Calculated properties

When Ba6SSeTe4 in C2/m is calculated with PBEsol (remark: without LO-TO splitting), the highest phonon wavenumber at q = 0 (without LO–TO splitting) is 168 cm-1.
We ran HSE06 on Ru2Ge3 in P-4c2 (at 3 GPa) (remark: without LO-TO splitting) and found that its highest phonon wavenumber at q = 0 (without LO–TO splitting) is 345 cm-1.
We ran PBEsol on B4Ga3P7 in I-4m2 (under 1.5 GPa pressure) (remark: without LO-TO splitting) and found that its highest phonon wavenumber at q = 0 (without LO–TO splitting) is 719 cm-1.
When CsPbSb in R3m is calculated with r2SCAN (remark: without LO-TO splitting), the highest phonon wavenumber at q = 0 (without LO–TO splitting) is 142 cm-1.
When SrBi2O6 in P-31m (at 3 GPa) is calculated with r2SCAN (remark: without LO-TO splitting), the highest phonon wavenumber at q = 0 (without LO–TO splitting) is 595 cm-1.
When MoS5Se3W3 in P3m1 (-0.8% uniaxial deformation along [11-20]) is calculated with r2SCAN+D3(BJ) (remark: without LO-TO splitting), the highest phonon wavenumber at q = 0 (without LO–TO splitting) is 469 cm-1.
When RbScPH in P63mc is calculated with PBEsol (remark: without LO-TO splitting), the highest phonon wavenumber at q = 0 (without LO–TO splitting) is 1357 cm-1.
When AsHfPTi in P6_3mc is calculated with PET-OMat-S (machine-learned potential) (remark: without LO-TO splitting), the highest phonon wavenumber at q = 0 (without LO–TO splitting) is 387 cm-1.
When 1T-NbSe2 (+1.5% strain along the [1-100] axis, no transverse cell relaxation) is calculated with GFN1-xTB (tight binding) (remark: without LO-TO splitting), the highest phonon wavenumber at q = 0 (without LO–TO splitting) is 267 cm-1.
We ran r2SCAN+D3(BJ) on pyrochlore La2Hf2O7 in Fd-3m (remark: without LO-TO splitting) and found that its highest phonon wavenumber at q = 0 (without LO–TO splitting) is 762 cm-1. Experimentally, it has a highest zone-centre phonon of 755 cm⁻¹ (pyrochlore, powder, highest Raman-active mode, F2g, Raman spectroscopy).
When NbS2Se2Sn in P-3m1 (biaxial ε∥ = -1.2%, (0001) plane) is calculated with HSE06+D3(BJ) (remark: without LO-TO splitting), the highest phonon wavenumber at q = 0 (without LO–TO splitting) is 392 cm-1.
We ran PBEsol on Ga2Al2N3As in P3m1 (remark: without LO-TO splitting) and found that its highest phonon wavenumber at q = 0 (without LO–TO splitting) is 670 cm-1.
When F6NiSn in R-3 is calculated with MACE-MPA-0 (machine-learned potential) (remark: without LO-TO splitting), the highest phonon wavenumber at q = 0 (without LO–TO splitting) is 594 cm-1.
When MgTe in F-43m is calculated with SOGGA11 (remark: without LO-TO splitting), the highest phonon wavenumber at q = 0 (without LO–TO splitting) is 224 cm-1. When MgTe (phase not stated) is measured, the zone-centre TO phonon is 235 cm⁻¹ (300 K, Raman spectroscopy).
We ran HSE06 on Ag4NiAu in P4/mmm (on the lattice of Rh4NiAu) (remark: without LO-TO splitting) and found that its highest phonon wavenumber at q = 0 (without LO–TO splitting) is 291 cm-1.
When AsBaCaF in P4/nmm is calculated with SevenNet-l3i5+D3(BJ) (machine-learned potential) (remark: without LO-TO splitting), the highest phonon wavenumber at q = 0 (without LO–TO splitting) is 258 cm-1.
When CeCuGe in P6_3/mmc (biaxial ε∥ = +0.8%, (0001) plane) is calculated with PBEsol (remark: without LO-TO splitting), the highest phonon wavenumber at q = 0 (without LO–TO splitting) is 229 cm-1.
When LaPd2Y in Amm2 is calculated with SevenNet-0 (machine-learned potential) (remark: without LO-TO splitting), the highest phonon wavenumber at q = 0 (without LO–TO splitting) is 119 cm-1.
We ran PBEsol on CoGa3Ni2 in P4/mmm (under 4 GPa pressure) (remark: without LO-TO splitting) and found that its highest phonon wavenumber at q = 0 (without LO–TO splitting) is 248 cm-1.
When SnGeSi6 in Pmm2 (+4.5% shear strain between [010] and [001]) is calculated with vdW-DF2 (remark: without LO-TO splitting), the highest phonon wavenumber at q = 0 (without LO–TO splitting) is 457 cm-1.
We ran PBEsol on B19 AuTi (biaxial ε∥ = -3%, (100) plane) (remark: without LO-TO splitting) and found that its highest phonon wavenumber at q = 0 (without LO–TO splitting) is 263 cm-1.
When Co2FeNiZr2 in C2/m is calculated with EAM (force field) (remark: without LO-TO splitting), the highest phonon wavenumber at q = 0 (without LO–TO splitting) is 384 cm-1.
We ran MACE-MPA-0 (machine-learned potential) on C2NbTi in Pmm2 (in the WNbC2 lattice) (remark: without LO-TO splitting) and found that its highest phonon wavenumber at q = 0 (without LO–TO splitting) is 559 cm-1.
We ran PET-OMat-S (machine-learned potential) on Mg2GaSi in Amm2 (remark: without LO-TO splitting) and found that its highest phonon wavenumber at q = 0 (without LO–TO splitting) is 323 cm-1.